Simulation summary

Ga2Al2GeO8 (Cm, No. 8), -2% [001] uniaxial strain / GGA-PBEsol / strain energy per atom: 3.336 meV/atom / uniaxial stress (+ tensile, − compressive): -4.911 GPa
NbV (Cmmm) / GGA-PBEsol / lowest Γ-point phonon frequency excluding acoustic modes (imaginary reported as negative): 152.2 cm^-1
Cd3F2Br2Cl2 (Fmmm, No. 69), +0.5% [001] uniaxial strain / CHGNet 0.3.0 (machine-learned potential) / strain energy per atom: 0.089 meV/atom / uniaxial stress (+ tensile, − compressive): 0.178 GPa
Cu2FCl (P4/mmm, No. 123), at 4 GPa / GGA-PBEsol / volume change: -4.179 %
lutetium orthotantalate (P-4m2, No. 115) / GGA-PBEsol (remark: doubtful) / me*: 0.64 m0
titanium mononitride, [001] axis strained by +2%, remaining dimensions unchanged / MEAM (force field) / lowest Γ-point phonon frequency excluding acoustic modes (imaginary reported as negative): 481.3 cm^-1
TiYAl2O6 (P4/mmm, No. 123), at 20 GPa / WC / electronic density of states near the Fermi level (within about 0.2 eV): 0.245 states/eV per atom / DOS spin polarization near EF: 99.39 % / highest spin magnetic moment among all atomic sites: 0.992 Bohr magnetons
MoSnS4, 2D form / LDA / work function: 5.8 eV
Ga2AlP2Sb (P3m1, No. 156) / GGA-PBE / density ρ: 4.089 g/cm^3 / nearest-neighbor distance averaged over all atoms: 2.429 angstrom / lattice parameter a: 4.059 angstrom / unit-cell edge length c: 9.964 angstrom / average distance from the P site to its 4 nearest neighbors: 2.436 angstrom
Hg4ZnS5 (R3m, No. 160), (10-10) biaxial strain, ε∥ = -2.4%, ε⊥ = 0 / MACE-MPA-0 (machine-learned potential) / strain energy per atom: 11.56 meV/atom / mean biaxial stress (tension positive): -3.164 GPa
MnVSb2 (P-3m1, No. 164) / SevenNet-0 (machine-learned potential) / bulk modulus B: 86 GPa
HfPtSe4 (P2/m, No. 10), under biaxial strain of +0.8% in the (100) plane / PBE+D3(BJ) (remark: doubtful: the gap is so narrow that the bands may be crossed or inverted) / calculated lowest direct bandgap: 0.522 eV
tetragonal calcium titanium oxide (I4/mcm, No. 140) / HSE / calculated energy gap: 3.9 eV; vs observed: CaTiO3 (perovskite, Pnma): band gap = 3.56 eV
TiMg (P-6m2) / LDA / cell volume per atom: 18 Å3/atom
GaAl2Sb2As (P3m1, No. 156) / SevenNet-l3i5 (machine-learned potential) / cell volume per atom: 28 Å3/atom
CdHgTe2 (P-4m2, No. 115) / r²SCAN+D3(BJ) / bulk modulus B: 43 GPa